PtPdSe4 (C2/m)
functional: r²SCAN+D3(BJ)-ATM
density of states within about 0.2 eV of the Fermi level: 0.300 states/eV per atom

Ti3MoSi2 (P-3m1, trigonal)
functional: revTPSS
density of states within about 0.2 eV of the Fermi level: 0.726 states/eV per atom